## trigonal Sc6PdSi2 in P31m, Bi_Si, 1 in 6
r2SCAN+SOC results
remark: doubtful: the cells may differ in a second way, such as a distortion that only some of them made, so their differences needn't come from the stated change
average DOS within approximately ±0.4 eV of the Fermi level: 1.089 states/eV per atom

## orthorhombic MgCu2O3 in Pmmn, N_O (5-fold site), 8.33% N
AM05 results
average DOS within approximately ±0.4 eV of the Fermi level: 0.346 states/eV per atom